Simulation summary

## P42/nmc tetragonal Hf0.5Zr0.5O2, Ca on 3.12% of cation sites, compensating O vacancies on 1.56% of O sites, clamped to the polar phase's (001) plane at 0% biaxial strain, in its own lowest orientation, one quasi-random Zr16Hf15CaO63 cell
HSE06 on r2SCAN+rVV10 geometries results
remark: not checked against measurements
energy of the highest filled state with respect to the polar Pca2_1 film's, with the anions as the alignment reference: -0.08 eV
conduction band minimum relative to that of the polar Pca21 film (aligned at the anions): 0.39 eV

## monoclinic (P21/c) ZrO2 with Sc on 6.25% of the cation sites and compensating vacancies on 1.56% of the O sites, clamped to the polar phase's (001) plane at +1% biaxial strain, in its own lowest orientation, one quasi-random Zr30Sc2O63 cell
HSE06 on r2SCAN+rVV10 geometries results
remark: not checked against measurements
energy of the highest filled state with respect to the polar Pca2_1 film's, with the anions as the alignment reference: -0.07 eV
conduction band minimum relative to that of the polar Pca21 film (aligned at the anions): 0.00 eV

## m-HfO2 (P21/c), clamped to the polar phase's (101) plane at +1% biaxial strain, in its own lowest orientation
HSE06 on r2SCAN+rVV10 geometries results
remark: not checked against measurements; the monoclinic phase is strongly distorted
energy of the highest filled state with respect to the polar Pca2_1 film's, with the anions as the alignment reference: -0.24 eV
conduction band minimum relative to that of the polar Pca21 film (aligned at the anions): 0.07 eV

## scandium-doped Hf0.5Zr0.5O2 in the polar Pca2_1 phase, Sc on 6.25% of cation sites with compensating V_O on 1.56% of O sites, clamped to the polar phase's (001) plane at +2% biaxial strain, in its own lowest orientation, one quasi-random Hf15Zr15Sc2O63 cell
HSE06 on r2SCAN+rVV10 geometries results
remark: not checked against measurements
energy of the highest filled state with respect to the polar Pca2_1 film's, with the anions as the alignment reference: -0.01 eV
conduction band minimum relative to that of the polar Pca21 film (aligned at the anions): 0.05 eV

## Ti-doped tetragonal Hf0.5Zr0.5O2 (P42/nmc) with 6.25% of the cation sites substituted, clamped to the polar phase's (111) plane at +2% biaxial strain, in its own lowest orientation, one quasi-random Hf15Zr15Ti2O64 cell
HSE06 on r2SCAN+rVV10 geometries results
remark: not checked against measurements; the tetragonal cell is distorted, and is tetragonal only on average
energy of the highest filled state with respect to the polar Pca2_1 film's, with the anions as the alignment reference: -0.12 eV
conduction band minimum relative to that of the polar Pca21 film (aligned at the anions): 0.30 eV

## antipolar Pbca-Hf0.5Zr0.5O2 with 6.25% of the host cations replaced by germanium, clamped to the polar phase's (001) plane at -3% biaxial strain, in its own lowest orientation, one quasi-random Hf15Zr15Ge2O64 cell
HSE06 on r2SCAN+rVV10 geometries results
remark: not checked against measurements
energy of the highest filled state with respect to the polar Pca2_1 film's, with the anions as the alignment reference: 0.08 eV
conduction band minimum relative to that of the polar Pca21 film (aligned at the anions): -0.21 eV

## Ce-substituted Pca2₁ Hf0.5Zr0.5O2, 6.25% of cation sites, clamped to the polar phase's (001) plane at +2% biaxial strain, in its own lowest orientation, one quasi-random Hf15Zr15Ce2O64 cell
HSE06 on r2SCAN+rVV10 geometries results
remark: not checked against measurements
energy of the highest filled state with respect to the polar Pca2_1 film's, with the anions as the alignment reference: -0.01 eV
conduction band minimum relative to that of the polar Pca21 film (aligned at the anions): 0.05 eV

## antipolar Pbca-HfO2 with 6.25% of the host cations replaced by titanium, clamped to the polar phase's (111) plane at +3% biaxial strain, in its own lowest orientation, one quasi-random Hf30Ti2O64 cell
HSE06 on r2SCAN+rVV10 geometries results
remark: not checked against measurements
energy of the highest filled state with respect to the polar Pca2_1 film's, with the anions as the alignment reference: 0.02 eV
conduction band minimum relative to that of the polar Pca21 film (aligned at the anions): -0.22 eV

## Ca-substituted Pbca ZrO2 (antipolar orthorhombic), Ca/(all cations) = 3.12%, compensating O vacancy site fraction = 1.56%, clamped to the polar phase's (001) plane at -2% biaxial strain, in its own lowest orientation, one quasi-random Zr31CaO63 cell
HSE06 on r2SCAN+rVV10 geometries results
remark: not checked against measurements
energy of the highest filled state with respect to the polar Pca2_1 film's, with the anions as the alignment reference: -0.14 eV
conduction band minimum relative to that of the polar Pca21 film (aligned at the anions): 0.04 eV

## Ce-doped m-HfO2 (P21/c), 6.25 cat% Ce, clamped to the polar phase's (001) plane at -2% biaxial strain, in its own lowest orientation, one quasi-random Hf30Ce2O64 cell
HSE06 on r2SCAN+rVV10 geometries results
remark: not checked against measurements
energy of the highest filled state with respect to the polar Pca2_1 film's, with the anions as the alignment reference: -0.09 eV
conduction band minimum relative to that of the polar Pca21 film (aligned at the anions): 0.08 eV

## antipolar Pbca-ZrO2 with 6.25% of the host cations replaced by titanium, clamped to the polar phase's (111) plane at -2% biaxial strain, in its own lowest orientation, one quasi-random Zr30Ti2O64 cell
HSE06 on r2SCAN+rVV10 geometries results
remark: not checked against measurements
energy of the highest filled state with respect to the polar Pca2_1 film's, with the anions as the alignment reference: -0.11 eV
conduction band minimum relative to that of the polar Pca21 film (aligned at the anions): -0.12 eV

## magnesium-doped HfO2 in the polar Pca2_1 phase, Mg on 3.12% of cation sites with compensating V_O on 1.56% of O sites, clamped to the polar phase's (111) plane at -2% biaxial strain, in its own lowest orientation, one quasi-random Hf31MgO63 cell
HSE06 on r2SCAN+rVV10 geometries results
remark: not checked against measurements
energy of the highest filled state with respect to the polar Pca2_1 film's, with the anions as the alignment reference: 0.00 eV
conduction band minimum relative to that of the polar Pca21 film (aligned at the anions): 0.00 eV

## antipolar orthorhombic (Pbca) ZrO2 with Sr on 3.12% of the cation sites and compensating vacancies on 1.56% of the O sites, clamped to the polar phase's (111) plane at +3% biaxial strain, in its own lowest orientation, one quasi-random Zr31SrO63 cell
HSE06 on r2SCAN+rVV10 geometries results
remark: not checked against measurements
energy of the highest filled state with respect to the polar Pca2_1 film's, with the anions as the alignment reference: -0.03 eV
conduction band minimum relative to that of the polar Pca21 film (aligned at the anions): 0.04 eV

## ZrO2 in the antipolar orthorhombic phase, space group Pbca (No. 61), clamped to the polar phase's (001) plane at 0% biaxial strain, in its own lowest orientation
HSE06 on r2SCAN+rVV10 geometries results
remark: not checked against measurements
energy of the highest filled state with respect to the polar Pca2_1 film's, with the anions as the alignment reference: -0.13 eV
conduction band minimum relative to that of the polar Pca21 film (aligned at the anions): -0.15 eV